Computed values

Calculations on electrons in SrTiGe2O7 in C2 with HSE06 with spin–orbit coupling (remark: The electrons are so heavy that they may hop rather than move in bands, which the calculation assumes) yield a Seebeck coefficient S at T = 900 K and doping concentration 1e+18 cm⁻³ of -821 μV K⁻¹, a Seebeck coefficient S at T = 900 K and doping concentration 1e+19 cm⁻³ of -623 μV K⁻¹, a Seebeck coefficient S at T = 900 K and doping concentration 1e+20 cm⁻³ of -424 μV K⁻¹ and a Seebeck coefficient S at T = 900 K and doping concentration 1e+21 cm⁻³ of -223 μV K⁻¹. Calculations on free holes in LiScS2 in R-3m with r²SCAN with spin–orbit coupling yield a Seebeck coefficient S at T = 900 K and doping concentration 1e+18 cm⁻³ of 746 μV K⁻¹, a Seebeck coefficient S at T = 900 K and doping concentration 1e+19 cm⁻³ of 548 μV K⁻¹, a Seebeck coefficient S at T = 900 K and doping concentration 1e+20 cm⁻³ of 351 μV K⁻¹ and a Seebeck coefficient S at T = 900 K and doping concentration 1e+21 cm⁻³ of 162 μV K⁻¹. With HSE06 with spin–orbit coupling, we obtain for holes in Ag3WO3F3 in R3 a Seebeck coefficient S at T = 900 K and doping concentration 1e+18 cm⁻³ of 806 μV K⁻¹, a Seebeck coefficient S at T = 900 K and doping concentration 1e+19 cm⁻³ of 607 μV K⁻¹, a Seebeck coefficient S at T = 900 K and doping concentration 1e+20 cm⁻³ of 409 μV K⁻¹ and a Seebeck coefficient S at T = 900 K and doping concentration 1e+21 cm⁻³ of 210 μV K⁻¹. With r²SCAN with spin–orbit coupling, we obtain for free holes in Ag3PO4 in C2/c (remark: The undoped crystal's own electrons and holes change the coefficient by 10 μV/K or more up to 10¹⁸ per cm³ at 600 K and up to 10¹⁹ at 900 K, and the second set's often at heavier doping and lower temperature too. Those values, of which some even have their sign reversed, hang on the gap, and on giving electrons and holes the same relaxation time. r2SCAN usually makes a gap too narrow. HSE06 gives these bands a gap of 1.76 eV) a Seebeck coefficient S at T = 900 K and doping concentration 1e+18 cm⁻³ of -201 μV K⁻¹, a Seebeck coefficient S at T = 900 K and doping concentration 1e+19 cm⁻³ of 412 μV K⁻¹, a Seebeck coefficient S at T = 900 K and doping concentration 1e+20 cm⁻³ of 352 μV K⁻¹ and a Seebeck coefficient S at T = 900 K and doping concentration 1e+21 cm⁻³ of 160 μV K⁻¹. Calculations on free holes in SeS in C2 with r²SCAN with spin–orbit coupling yield a Seebeck coefficient S at T = 900 K and doping concentration 1e+18 cm⁻³ of 759 μV K⁻¹, a Seebeck coefficient S at T = 900 K and doping concentration 1e+19 cm⁻³ of 561 μV K⁻¹, a Seebeck coefficient S at T = 900 K and doping concentration 1e+20 cm⁻³ of 365 μV K⁻¹ and a Seebeck coefficient S at T = 900 K and doping concentration 1e+21 cm⁻³ of 184 μV K⁻¹. With r²SCAN with spin–orbit coupling, we obtain for conduction-band electrons in Mg8ZnN6 in P6_3/mcm a Seebeck coefficient S at T = 900 K and doping concentration 1e+18 cm⁻³ of -431 μV K⁻¹, a Seebeck coefficient S at T = 900 K and doping concentration 1e+19 cm⁻³ of -239 μV K⁻¹ and a Seebeck coefficient S at T = 900 K and doping concentration 1e+20 cm⁻³ of -89 μV K⁻¹. Calculations on free holes in PtSiSb in Pbca with HSE06 with spin–orbit coupling yield a Seebeck coefficient S at T = 900 K and doping concentration 1e+18 cm⁻³ of 146 μV K⁻¹, a Seebeck coefficient S at T = 900 K and doping concentration 1e+19 cm⁻³ of 244 μV K⁻¹, a Seebeck coefficient S at T = 900 K and doping concentration 1e+20 cm⁻³ of 276 μV K⁻¹ and a Seebeck coefficient S at T = 900 K and doping concentration 1e+21 cm⁻³ of 109 μV K⁻¹. Calculations on conduction-band electrons in Ba2SrAl2As4 in C2/m with HSE06 with spin–orbit coupling yield a Seebeck coefficient S at T = 900 K and doping concentration 1e+18 cm⁻³ of -388 μV K⁻¹, a Seebeck coefficient S at T = 900 K and doping concentration 1e+19 cm⁻³ of -356 μV K⁻¹ and a Seebeck coefficient S at T = 900 K and doping concentration 1e+20 cm⁻³ of -180 μV K⁻¹. Calculations on holes in Cs2Mg(H2P2O7)2·2H2O in P-1 with HSE06 with spin–orbit coupling (remark: The holes are so heavy that they may hop rather than move in bands, which the calculation assumes) yield a Seebeck coefficient S at T = 900 K and doping concentration 1e+18 cm⁻³ of 844 μV K⁻¹, a Seebeck coefficient S at T = 900 K and doping concentration 1e+19 cm⁻³ of 646 μV K⁻¹, a Seebeck coefficient S at T = 900 K and doping concentration 1e+20 cm⁻³ of 448 μV K⁻¹ and a Seebeck coefficient S at T = 900 K and doping concentration 1e+21 cm⁻³ of 249 μV K⁻¹. With HSE06 with spin–orbit coupling, we obtain for electrons in HfIr3B4 in P63/m a Seebeck coefficient S at T = 900 K and doping concentration 1e+18 cm⁻³ of 2 μV K⁻¹, a Seebeck coefficient S at T = 900 K and doping concentration 1e+19 cm⁻³ of 2 μV K⁻¹, a Seebeck coefficient S at T = 900 K and doping concentration 1e+20 cm⁻³ of 2 μV K⁻¹ and a Seebeck coefficient S at T = 900 K and doping concentration 1e+21 cm⁻³ of 6 μV K⁻¹. With r²SCAN with spin–orbit coupling, we obtain for free holes in churchite-(Y) (YPO4·2H2O) (remark: The holes are so heavy that they may hop rather than move in bands, which the calculation assumes) a Seebeck coefficient S at T = 900 K and doping concentration 1e+18 cm⁻³ of 889 μV K⁻¹, a Seebeck coefficient S at T = 900 K and doping concentration 1e+19 cm⁻³ of 691 μV K⁻¹, a Seebeck coefficient S at T = 900 K and doping concentration 1e+20 cm⁻³ of 492 μV K⁻¹ and a Seebeck coefficient S at T = 900 K and doping concentration 1e+21 cm⁻³ of 294 μV K⁻¹. Calculations on conduction-band electrons in CaTa2O6 in C2/m with HSE06 with spin–orbit coupling yield a Seebeck coefficient S at T = 900 K and doping concentration 1e+18 cm⁻³ of -760 μV K⁻¹, a Seebeck coefficient S at T = 900 K and doping concentration 1e+19 cm⁻³ of -562 μV K⁻¹, a Seebeck coefficient S at T = 900 K and doping concentration 1e+20 cm⁻³ of -366 μV K⁻¹ and a Seebeck coefficient S at T = 900 K and doping concentration 1e+21 cm⁻³ of -185 μV K⁻¹.